Task: estimate the r2SCAN result for the (001) surface of FeAsTe (Pbca) (no spin).
Answer: surface energy 0.75 J/m²

Q: What does r2SCAN give for Mn2Rh4SnGe(113) (P4/mmm)?
A: The surface energy is 1.71 J/m².

Q: What does r2SCAN give for NaIn3(111) (Pm-3m)?
A: The surface energy is 0.39 J/m².

Q: What does r2SCAN give for TiVPd2Si2(11-2) (P21/m)?
A: The surface energy is 1.90 J/m².